Calculated properties

compound, case, theory, remark, thermochemical threshold energy at 0 K [eV]
gas-phase dissociative ionization e⁻ + Co(NH2)(cod) → Co(cod)⁺ + NH2 + 2 e⁻, "cod: 1,5-cyclooctadiene", r²SCAN-D4//ωB97X-D3(BJ), not checked against measurements, 8.69